Simulation summary

| compound | space group | theory | calculated energy band gap [eV] |
|---|---|---|---|
| LaPdSbH | P3m1, no. 156 | DFT (r2SCAN) | 0.00 |